1. KMg3ZnPAs2 (Pmm2): PET-OMat-S+D3(BJ) (machine-learned potential) lowest ω_opt(Γ) (< 0 if imaginary) 40.04 cm^-1
2. Ga2GeS (I-42d): BEEF-vdW E_f -0.34 eV per atom
3. ZnHgSe2 (Cm): PET-MAD-S 1.6 (machine-learned potential) G_Hill 20.66 GPa, modulus of elasticity (Hill average) 54.84 GPa, highest Gamma-point phonon wavenumber of the calculated cell 211.9 cm^-1, Poisson's ratio from the Hill-averaged bulk and shear moduli 0.327, speed of sound (longitudinal, polycrystalline) 3.446 km/s, aggregate shear-wave velocity VS 1.746 km/s
4. LaGaSe2 (P21): HSE06 hybrid DFT lattice constant a 4.144 Å, lattice parameter b 6.906 Å, unit cell dimension c 7.276 Å, crystal density 6.075 g cm⁻³, mean NN distance 2.688 Å, conventional-cell β 105.8 °
5. CdYAsSe (R3m): PET-OMat-S (machine-learned potential) compression modulus 41 GPa
6. Ga7As6Bi (I-4m2): r2SCAN meta-GGA (remark: doubtful: the gap is so narrow that the bands may be crossed or inverted) calculated band gap Eg 0.11 eV
7. PCl3 (P6_3), at 0.5 GPa: HSE06+D3 V/N 30.0 A^3/atom
8. SrPb2O2I2 (C2/m): r²SCAN+rVV10 E_f -1.71 eV per atom